1. Nb₃Ga₂/InGaAs₂ (001) metal-semiconductor junction: r2SCAN with HSE06 band edges (remark: this method failed its lab check) electron barrier 0.05 eV, hole barrier 0.47 eV
2. Ta (110) on ZrO₂ (101) (tetragonal zirconia type): r2SCAN+rVV10 (remark: this method failed a lab check: a work of adhesion's change between two substrates) work of separation 2.40 J/m², work of adhesion (at most twice the metal's surface energy) 2.40 J/m², contact angle 99 degrees
3. Y₃Si₅/Si (110) metal-semiconductor junction, with segregated Mg: r²SCAN interface energy 0.89 J/m²
4. Ca₃Au/Si (100) metal-semiconductor junction: r²SCAN interface energy -0.39 J/m²